| Formula | Symmetry | Case | Method | Remark | Result |
|---|---|---|---|---|---|
| Mo3Al | Pm-3n, #223 | C at a vacancy trap on the Mo sublattice, 4 Mo and 2 Al around the carbon atom | DFT-r2SCAN | - | vibrational energy ħω of C in the fixed host (lowest of three modes) 28 meV; vibrational energy ħω of C in the fixed host (middle of three modes) 44 meV; vibrational energy ħω of C in the fixed host (highest of three modes) 62 meV |
| Nb2N | P-31m, #162 | C at a vacancy trap on the N sublattice, minimum-energy V_N site, C neighbors: 6 Nb | DFT-r2SCAN | - | vibrational energy ħω of C in the fixed host (lowest of three modes) 76 meV; vibrational energy ħω of C in the fixed host (middle of three modes) 78 meV; vibrational energy ħω of C in the fixed host (highest of three modes) 78 meV |
| Ta5N6 | P63/mcm, #193 | diffusion of interstitial C, ground state C on an N site with that N atom ejected, highest saddle for diffusion in the (001) plane, C coordinated by 2 N and 3 Ta | DFT-r2SCAN | the real crystal is probably full of vacancies, unlike this ideal one | vibrational energy ħω of C in the fixed host (lower of two modes across the path) 56 meV; vibrational energy ħω of C in the fixed host (higher of two modes across the path) 139 meV |
| PtAl2 | Fm-3m, #225 | C interstitial defect (C_i), most stable site, C replaces Pt and kicks it off its lattice site, C bonded to 5 Al, displaced Pt off-lattice | DFT-r2SCAN | - | vibrational energy ħω of C in the fixed host (lowest of three modes) 48 meV; vibrational energy ħω of C in the fixed host (middle of three modes) 54 meV; vibrational energy ħω of C in the fixed host (highest of three modes) 56 meV |
| V2N | P-31m, #162 | C at a vacancy trap on the V sublattice, C adjacent to 6 V, with N of the host shifted off the regular lattice sites | DFT-r2SCAN | - | vibrational energy ħω of C in the fixed host (lowest of three modes) 82 meV; vibrational energy ħω of C in the fixed host (middle of three modes) 84 meV; vibrational energy ħω of C in the fixed host (highest of three modes) 86 meV |